Computed values

Task: estimate the r2SCAN result for MnFeNi6 in P4/mmm.
Answer: DOS near EF (about ±0.4 eV) 0.546 states/eV per atom, spin polarisation near the Fermi level -47.95 % and maximum atom-resolved spin moment 3.652 μB

Task: estimate the PBEsol result for rhombohedral LiMgZnMn3O8 in R3m, No. 160 (ε_biax = -0.75% in the (0001) plane).
Answer: DOS near EF (about ±0.4 eV) 0.224 states/eV per atom, spin polarisation near the Fermi level -84.82 %, maximum atom-resolved spin moment 2.189 μB, strain energy 1.307 meV per atom and ⟨σ∥⟩ (tension positive) -2.474 GPa

Q: What does PBEsol give for cubic gadolinium monosulfide in Fm-3m, No. 225 (ε_biax = +3% in the (11-20) plane) (remark: doubtful)?
A: The DOS near EF (about ±0.4 eV) is 0.977 states/eV per atom.

Task: estimate the PBE+D3(BJ) result for hexagonal TaAsCl in P-6m2, No. 187 (P-6m2-type order, 0% pairs of dissimilar atoms).
Answer: DOS near EF (about ±0.4 eV) 0.489 states/eV per atom and total energy minus that of the P-6m2 configuration in which 33% of pairs are unlike -85.58 meV per atom